Computed values

SnZnCa in P6_3mc by r²SCAN → mean net atomic charge of Ca from Bader analysis 1.35 e, mean net atomic charge of Zn from Bader analysis -0.30 e, mean net atomic charge of Sn from Bader analysis -1.05 e
Ni12MoSb3 in P4/mmm by r²SCAN → Mo-projected spin moment magnitude from a calculation with spin-orbit coupling 0.42 Bohr magnetons, net μ_spin (SOC) 2.64 μB per formula unit
AuCu2 in Pnma by r²SCAN → reflectivity at 450 nm 52 %, reflectivity at 550 nm 65 %, reflectivity at 633 nm 69 %, reflectivity at 650 nm 70 %
K2Fe2S3O12 in P2_12_12_1 by r2SCAN+U → rate of change of the band gap with pressure -102 meV/GPa, theoretical change in band gap per unit volumetric strain 5.14 eV, theoretical derivative of the smallest direct gap with respect to ln V 5.17 eV, logarithmic volume derivative of the magnetic moment 0.02, bulk modulus under hydrostatic loading 50.4 GPa
UNd2Se5 in Pnma by r2SCAN+rVV10 → incompressibility 69 GPa
Y5SiTe4 in I4/m by r2SCAN+rVV10 → σ_abs/V for a small spherical nanoparticle in water at λ = 400–700 nm 13 μm²/μm³, σ_abs/V for a small spherical nanoparticle in water at λ = 700–1350 nm 17 μm²/μm³
UCuRbSe3 in Cmcm by r2SCAN+rVV10 → opposite-spin valence band edge below the VBM 0.58 eV, fully spin-polarised energy range at the bottom of the conduction band 0.99 eV
MgLa3 in Imm2 by r²SCAN → mean net atomic charge of La from Bader analysis 0.19 e, mean net atomic charge of Mg from Bader analysis -0.56 e
CuRuYGe2 in I-4m2 by r²SCAN → density of states at the Fermi level 0.50 per eV per atom
Rh2LaGeN in Cmcm by HSE → theoretical Eg 0.0 eV
C14H19NO3 in P2_1 by r2SCAN+rVV10 → main component Vzz of the EFG tensor at N -7.72 ×10²¹ V/m², asymmetry parameter η of the N EFG tensor 0.12, magnitude of CQ(N) 3.81 MHz, highest ν_NQR(N) 2.98 MHz
PbCa2Cl6 in P-31m by r2SCAN+rVV10 → DOS effective mass md* of the conduction band 4.1 m_e, effective density of states in the conduction band at room temperature 2.1e+20 cm⁻³, CB1–CB2 separation 0.00 eV, mh 0.86 m_e, mh* (DOS) 0.81 m_e, effective DOS Nv (T = 300 K) 1.8e+19 cm⁻³